With B2GP-PLYP-D3(BJ)//ωB97X-D3(BJ), we obtain for gaseous Ru(O)H (name: hydridooxoruthenium) (remark: not checked against measurements; a ground state's spin is unsure) an adiabatic ionization energy of 9.01 eV.